DFT results

Q: What does HSE06 give for a two-dimensional structure of PbCN2 [Pnma, orthorhombic] (number of layers: 2)?
A: The conduction band minimum below the vacuum level is 2.19 eV.

Task: estimate the r2SCAN+rVV10 result for the (110) surface of ZrSnO4 [C2/c] (9.2 Å film).
Answer: conduction band minimum below the vacuum level 2.99 eV

Q: What does N12 give for a (110)-oriented ordered Sr0.8Ca0.2Te surface [I4/mmm, tetragonal] (13.1 Å slab)?
A: The conduction band minimum below the vacuum level is 2.43 eV.

Q: What does HSE12 give for a two-dimensional structure of SiP [R3m, rhombohedral] (number of layers: 2)?
A: The conduction band minimum below the vacuum level is 4.24 eV.

Q: What does HSE06 give for a (110)-oriented Ag2CdSiSe2Te2 surface [Fmm2, orthorhombic] (12.1 Å slab) (remark: doubtful: the cells may differ in a second way, such as a distortion that only some of them made, so their differences needn't come from the stated change)?
A: The conduction band minimum below the vacuum level is 4.36 eV.

Q: What does r2SCAN give for a (0001)-oriented Li2NiO2 surface [P-3m1, trigonal] (4.9 Å slab)?
A: The conduction band minimum below the vacuum level is 0.97 eV.

Task: estimate the r2SCAN result for a (010)-oriented Cd2ZnS2Te surface [Cm, monoclinic] (8.3 Å slab).
Answer: conduction band minimum below the vacuum level 3.77 eV

Task: estimate the rev-vdW-DF2 result for a two-dimensional structure of HfSnS4 [P2_1/m, monoclinic] (number of layers: 2).
Answer: conduction band minimum below the vacuum level 5.52 eV

Task: estimate the HISS result for a (11-20)-oriented MgTi3O6 surface [R-3, rhombohedral] (7.7 Å slab).
Answer: conduction band minimum below the vacuum level 3.76 eV

Task: estimate the r2SCAN+D3(BJ) result for a two-dimensional structure of Sb2SeTe2 [C2/m, monoclinic] (number of layers: 2).
Answer: conduction band minimum below the vacuum level 4.54 eV

Task: estimate the HSE06 result for a (010)-oriented K2AuCoO4 surface [Amm2, orthorhombic] (6.6 Å slab).
Answer: conduction band minimum below the vacuum level 2.05 eV

Task: estimate the PBEsol result for a (11-20)-oriented ordered Na0.5Li0.5BeAs surface [P-3m1, trigonal] (5.7 Å slab).
Answer: conduction band minimum below the vacuum level 3.44 eV

Q: What does HSE06 give for a (010)-oriented TlHClBr surface [Cm, monoclinic] (7.5 Å slab)?
A: The conduction band minimum below the vacuum level is 2.44 eV.

Task: estimate the HSE06 result for a two-dimensional structure of ZrTi2SnSe8.
Answer: conduction band minimum below the vacuum level 5.62 eV

Task: estimate the PBEsol result for the (001) surface of InTaO4 [C2/m] (6.6 Å film).
Answer: conduction band minimum below the vacuum level 6.00 eV

Q: What does vdW-DF3-opt1 give for a film with its surfaces parallel to the (10-10) planes of Na3Sr3Sb2Bi (~14 Å thick, indexed on the ordered crystal's axes, outermost Sr replaced by Ba)?
A: The conduction band minimum below the vacuum level is 2.27 eV.

Task: estimate the r2SCAN+rVV10 result for a (100)-oriented CuNiO2 surface [C2/m, monoclinic] (7.2 Å slab) (remark: doubtful).
Answer: conduction band minimum below the vacuum level 4.49 eV

Q: What does OFR2 give for a (100)-oriented Zn3SSeTe surface [Imm2, orthorhombic] (10.1 Å slab)?
A: The conduction band minimum below the vacuum level is 3.68 eV.

Q: What does PBEsol give for the (100) surface of Rb2NiH4 [I4/mmm] (8.8 Å film)?
A: The conduction band minimum below the vacuum level is 2.03 eV.

Task: estimate the MS-PBEl result for the (11-20) surface of CsScCdCl6 [P312] (6.7 Å film).
Answer: conduction band minimum below the vacuum level 3.40 eV

Q: What does PBEsol give for a (100)-oriented K2LiScCl6 surface [I4/m, tetragonal] (13.8 Å slab)?
A: The conduction band minimum below the vacuum level is 3.68 eV.

Task: estimate the HSEsol result for a (010)-oriented Sc4N2Se3 surface [C2/m, monoclinic] (3.7 Å slab).
Answer: conduction band minimum below the vacuum level 3.18 eV

Task: estimate the PBEsol result for the (0001) surface of Ba3CrN3 [P63/m] (10.8 Å film).
Answer: conduction band minimum below the vacuum level 1.94 eV

Q: What does HSE06 give for a (110)-oriented BeZnTe2 surface [I-42d, tetragonal] (4.1 Å slab)?
A: The conduction band minimum below the vacuum level is 2.62 eV.